| compound | space group | system | method | Hill-averaged Poisson ratio | longitudinal wave speed cL in a polycrystal [km/s] | S-wave velocity of the polycrystalline material [km/s] | Debye temperature derived from elastic moduli [K] |
|---|---|---|---|---|---|---|---|
| rock-salt CaS | - | at 1 GPa | GGA-PBEsol | 0.229 | 6.747 | 4.000 | 470.8 |
| MgZnO2 | P-4m2 | -0.8% biaxial strain in the (100) plane | GGA-PBEsol | 0.364 | 6.674 | 3.085 | 455.6 |